Computed values

bare monoclinic HfO₂(-111), reaction Hf(NMe2)4 → Hf(NMe2)3* + NMe2* (dissociative adsorption), 1.31 nm² slab cell
functional: r²SCAN+rVV10
remark: other bonds change too
length of the new Hf-O bond in the product: 2.12 Å
length of the new N-Hf bond in the product: 2.07 Å

InGaZnO₄ (amorphous, low density, 5.53 g/cm³), In atom (with a share of the trapped electrons; neighbours O at 2.07, 2.17, 2.25 and 2.40 Å; nearest metal In at 2.92 Å; 3.01 Å from the defect) at interstitial H (charge -1; as a hydroxyl; nearest metals In at 2.5 Å, In at 2.7 Å, Zn at 2.7 Å, In at 2.7 Å and In at 2.9 Å)
functional: DFT (r2SCAN)
remark: a learned potential made the glass; metals trap two of the electrons, and in HSE06 such forms are almost never as stable as charge +1; includes a lasting rearrangement of the glass
gain of s electrons in the atom's sphere (relative to the same atom without the defect): 0.10

a regular O atom near the interface of amorphous Al2O3 on amorphous InGaZnO4, 5.1 Å into the amorphous Al2O3 from interface 1, total charge +1, reaction: O-H → H on another O, sought towards the channel's middle
functional: r²SCAN + transition-state theory with a kT/h prefactor
remark: one path at one site in one model; not checked against measurements
log10 of the zero-point-corrected forward rate per second (at 125 °C): 7.4
log10 of the zero-point-corrected forward rate per second (at 400 °C): 9.9
log10 of the zero-point-corrected reverse rate per second (at 125 °C): 4.6
log10 of the zero-point-corrected reverse rate per second (at 400 °C): 8.2

H-covered Si(001)-2×1, neutral S atom on Si's site, 2.36 nm² cell
functional: HSE06-D3(BJ)//r²SCAN+rVV10
remark: r2SCAN+rVV10 missed its lab check; includes a rearrangement of the surface
segregation energy from the ninth atomic layer to the top atomic layer (negative if favourable): -0.81 eV
segregation energy from the ninth atomic layer to the third atomic layer (under a dimer row) (negative if favourable): -0.55 eV

Si(111) with one H on each top Si atom, etch step (*Si)GeI3 + I(g) → *Si• + GeI4(g) (I• breaking the last Ge-Si back bond, from the Ge side), lateral cell area of 1.15 nm²
functional: r²SCAN+rVV10
remark: without the halogen atom's spin-orbit coupling
zero-point correction to the reaction energy (from the separated reactants to the separated products): 0.00 eV

Ta(HF)(NH)F₄* → Ta(NH)F₄* + HF* on the N-terminated ε-TaN(10-11) surface
functional: r²SCAN+rVV10//rev-vdW-DF2
remark: the same calculation in rev-vdW-DF2 missed its lab check; a bond is so stretched that an adsorbate may be little more than its pieces; freeing the products takes more than this barrier; no saddle was found on the path; a reactant or product has no intact minimum
energy of the proposed path's top above the adsorbed reactant: 0.10 eV

In at the [1-210](10-11) STGB in hcp Ru (tilt axis [1-210], boundary plane (10-11)), solute coverage of one atom per 0.66 nm²
functional: DFT (PBEsol)
remark: only its sign in r2SCAN was checked against measurements
Rice-Wang change in the work of separation per solute atom (negative if embrittling) (solute at its most stable site on either fracture surface): -2.38 eV

F_O substitutional defect in an Ru(0001)/amorphous Al₂O₃/Ru(0001) metal-insulator-metal stack, 2.4 Å from the terminating plane of the electrode at interface 1, local bonding 2 Al + 1 Ru, density per area 10.5×10¹³ cm⁻²
functional: DFT (r2SCAN)
remark: one site in one model; not checked against measurements
formation energy at the electrode's Fermi level (against F2 molecules and O2 molecules): 0.11 eV

amorphous SiO₂ with a surface concentration of 1.4 free –OH sites/nm², etch step (*O)3Si(OH) + HF(g) + HF(g) → (*O)2SiF(OH) + *OH + HF(g) (HF breaking the Si-O back bond, with a second HF as the proton's relay), surface Si with pre-reaction bonds to O of 1.62, 1.64, 1.64 and 1.66 Å, of which the 1.66 Å one breaks, lateral cell area 1.45 nm²
functional: transition-state theory on r²SCAN+rVV10
remark: this method missed its lab check on barriers; a higher saddle may lie on the way; one patch of a glass that a learned potential made; one site of one small amorphous model; other bonds change too; the surface is metastable, as it has a lower form
log10 of the rate constant of crossing the barrier in s⁻¹ (from the adsorbed state, 25 °C): -10.5
log10 of the rate constant of crossing the barrier in s⁻¹ (from the adsorbed state, 250 °C): -1.0
log10 of the rate constant of crossing the barrier in s⁻¹ (from the adsorbed state, 600 °C): 4.0

the gas-phase reaction Ti(NMe2)3(hmds) → Ti(NMe2)3 + hmds, hmds: bis(trimethylsilyl)amido
functional: r²SCAN-D4//PBE0-D3(BJ)
remark: not checked against measurements
bond dissociation enthalpy at 298 K: 399.9 kJ/mol

AlAs (aluminium arsenide), Rh substitutional on Al (Rh(Al)), each chemical potential set to the energy per atom of the pure element
functional: r²SCAN with HSE06 band edges
remark: not checked against measurements
formation energy with Fermi level in mid gap: 2.42 eV
most stable charge with Fermi level in mid gap: 0.00 e

Ir(111) with adsorbed CH₄
functional: rev-vdW-DF2
remark: this method missed its lab check on binding energies
harmonic free energy of adsorption at 10 Pa (200 °C): 0.67 eV
harmonic free energy of adsorption at 10 Pa (300 °C): 0.82 eV
harmonic free energy of adsorption at 10 Pa (400 °C): 0.97 eV

the gas-phase protolysis Si(CH3)3(N(CH3)2) + HCOOH → Si(CH3)3(OCHO) + HN(CH3)2
functional: r²SCAN-D4//ωB97X-D3(BJ)
remark: the same calculation in ωB97M-V missed its lab check on activation energies
activation enthalpy at 298 K (from separated reactants, singlet path): 2.3 kJ/mol

3C-SiC (F-43m) with Sb on 3.7% of the Si sites (1.8×10²¹ cm⁻³), periodic array of neutral dopants, at the undoped r2SCAN lattice, no spin-orbit coupling
functional: LAK on r²SCAN geometries
remark: the same calculation in HSE06 missed its lab check
calculated change in the band gap on doping (between the host-like band edges): -0.086 eV

isolated neutral He–Tc atom pair, lowest state found, E(AB) − E(A) − E(B)
functional: scalar-relativistic CCSD(T)
remark: not checked against measurements
interaction energy (0.7 Å apart): 70.36 eV
interaction energy (0.8 Å apart): 43.52 eV
interaction energy (0.9 Å apart): 27.46 eV
interaction energy (1 Å apart): 17.45 eV
interaction energy (1.1 Å apart): 11.16 eV
interaction energy (1.2 Å apart): 7.235 eV

a-Si₃N₄ slab terminated by NH₂ (4.3 nm⁻²) and NH (4.3 nm⁻²), MoCl5 adsorbed on a full inhibitor layer of methanesulfonic acid (bound by MeSO3H + NH2* → CH3SO3* + NH3; 3.4 per nm²), less one molecule per cell,, in-plane cell area 1.16 nm², pressure of the gas 10 Pa
functional: transition-state theory on HSE06-D3(BJ)//r²SCAN+rVV10
remark: not checked against measurements; one patch of a glass that a learned potential made; the slab has a lower form; with estimated vibrations
log10 of the equilibrium fractional coverage by the intact molecule, ignoring reactions (400 °C): -5.9

MoCl5 adsorbed on bare NiAl(110), coverage 1.08 per nm², intact
functional: vdW-DF2
remark: the same calculation in r2SCAN+rVV10 missed its lab check
adsorption energy (negative if bound): -2.50 eV

H₂ molecule at an interstitial site in amorphous InGaZnO with an In:Ga:Zn ratio of 1:3:6
functional: HSE06 (relaxed in HSE06)
remark: a learned potential made the glass; not checked against measurements
standard deviation over sites beside voids of the lowest single-hop barrier (charge 0, from H2 to one H on metal and a hydroxyl): 0.29 eV
standard deviation over sites beside voids of the lowest single-hop barrier (charge 0, H2 moves to another place): 0.37 eV

first intermediate in the aqueous cleavage of the Si-Si bond of SiH2(SiH3)-SiH3 (a cluster model of silicon) by OH⁻ with N(CH3)4⁺, 3 further explicit waters, etchant at 1 mol/L, its parts already together, associative path; at this point: adduct
functional: ωB97M-V/SMD//B3LYP-D4
Si-Si Wiberg bond order (bond to the leaving group): 0.96
intrinsic atomic orbital charge on the central Si: 0.53 e
intrinsic atomic orbital charge on the leaving Si: 0.31 e
Si-O Wiberg bond order (new bond): 0.39

bare Mo(110), O atom (bonded to C, and to 2 Mo of the surface) of intact adsorbed CF3COOH, coverage 0.89 per nm²
functional: r²SCAN ΔSCF on r²SCAN+rVV10 geometries
remark: its lab check passed, but had no case like this
core-level O 1s binding energy (from the Fermi level, calibrated to one measured line): 531.42 eV

amorphous In-Ga-Zn oxide (In:Ga:Zn = 2:3:1), Ga atom (neighbours O at 1.78, 1.80, 1.91 and 1.93 Å; nearest metal Ga at 2.95 Å; 4.72 Å from the defect) at an O vacancy (charge +1; the missing O was bonded to 1 In and 2 Ga; nearest metals Ga at 1.7 Å, In at 2.1 Å, Ga at 2.6 Å, Ga at 2.6 Å and Ga at 3.4 Å)
functional: DFT (r2SCAN)
remark: not checked against measurements; a learned potential made the glass; this method's Ga and In couplings were 30 to 70% too small in two measured radicals; the isotropic part lacks core polarization; this form is never the stable one in HSE06
isotropic ⁶⁹Ga hyperfine coupling: 79.9 MHz
principal ⁶⁹Ga hyperfine value (smallest in size): 76.5 MHz
principal ⁶⁹Ga hyperfine value (middle in size): 77.0 MHz
principal ⁶⁹Ga hyperfine value (largest in size): 86.0 MHz

fourth transition state in the aqueous cleavage of the Si-N bond of Si(NHSiH3)3-NH2 (a cluster model of silicon nitride) by water (helped by H2SO4), 3 further explicit waters, etchant at 1 mol/L, its parts already together, associative path; at this point: Si-N breaks
functional: ωB97M-V/SMD//B3LYP-D4
Si-N Wiberg bond order (bond to the leaving group): 0.14
intrinsic atomic orbital charge on the central Si: 1.78 e
intrinsic atomic orbital charge on the leaving N: -0.82 e

ferroelectric orthorhombic zirconium(IV) oxide, C substitutional on Zr (C(Zr))
functional: DD-RSH-CAM
remark: the carriers may be the host's own; a charge may not be stable; a further charge may be stable
highest stable charge: 4 e

amorphous indium gallium zinc oxide (In:Ga:Zn = 4:1:1 in atomic ratio) with interstitial fluorine, site occupied as fluoride at defect charge -1, F lying 2.16 and 2.27 Å from two In cations and 2.41 Å from one Zn, electron chemical potential at the CBM, ½F₂ reference state
functional: HISS
remark: a learned potential made the glass; not checked against measurements; one site in one model
formation energy (charge -1): -3.81 eV